{"formula": "H diffusion along the coincidence interface of Ru(0001) with N-terminated WC-type TaN(0001)", "case": "16:13 coincidence cell, rotation angle 13.9°, TaN strained by 2.2% and 2.2%", "xc": "RPBE", "remark": "the same calculation in r2SCAN missed its lab check; an idealized interface", "segregation energy relative to the most stable site in bulk Ru (negative = favourable) [eV]": 0.01}
{"formula": "N diffusion along the coincidence interface of Ru(0001) with Si-terminated 3C-SiC(111)", "case": "matched at 4:3 surface cells, rotated by 30°, SiC strained by 1.4% and 1.4%", "xc": "r²SCAN", "remark": "this method missed its lab check; an idealized interface", "segregation energy relative to the most stable site in bulk Ru (negative = favourable) [eV]": -1.92}
{"formula": "Sn at the symmetric (101̄3)[12̄10] tilt GB in Ru (hcp)", "case": "solute coverage 1.5 atoms/nm²", "xc": "r²SCAN", "remark": "this method missed its lab check", "solute segregation energy from its most stable site in bulk Ru to the most favourable segregation site (negative for exothermic segregation) [eV]": -0.82}
{"formula": "zinc diffusion along the CSL heterointerface of Ru(0001) and Ti-terminated TiN(111)", "case": "16:13 coincidence cell, rotation angle 13.9°, TiN strained by 0.3% and 0.3%", "xc": "GGA-PBEsol", "remark": "the same calculation in r2SCAN missed its lab check; an idealized interface", "segregation energy relative to the most stable site in bulk Ru (negative = favourable) [eV]": -0.60}